r²SCAN gives BaZnOSe in P63mc an enthalpy of formation of -1.97 eV per atom. r2SCAN+rVV10 predicts that Ca3LaBi3 in R3c has an enthalpy of formation of -1.15 eV per atom. r²SCAN predicts that SrNdThAl6 in P6mm has an enthalpy of formation of -0.42 eV per atom. Experiment gives NiGa (Pm-3m) a formation enthalpy of -91 kJ/mol (B2). r²SCAN predicts that B2 NiGa in Pm-3m has an enthalpy of formation of -0.36 eV per atom. r2SCAN+rVV10 gives Pb2SeCl2 in P-3m1 an enthalpy of formation of -1.08 eV per atom. r²SCAN gives Nb2V2N5 in C2/m an enthalpy of formation of -1.16 eV per atom. r2SCAN+rVV10 gives LiMgPtIn in F-43m an enthalpy of formation of -0.68 eV per atom. GGA-PBE predicts that BaIr2Al2 in P4/nmm has an enthalpy of formation of -0.59 eV per atom. r2SCAN+D4 predicts that LuSBr in Pmmn has an enthalpy of formation of -2.24 eV per atom. r2SCAN+rVV10 predicts that ZrPdPt in I4mm has an enthalpy of formation of -0.96 eV per atom. r2SCAN+rVV10 predicts that Sc3TiAs4 in Pm-3m has an enthalpy of formation of -1.43 eV per atom. r2SCAN+rVV10 predicts that CeN2H2 in P-3m1 (no spin) has an enthalpy of formation of -0.86 eV per atom.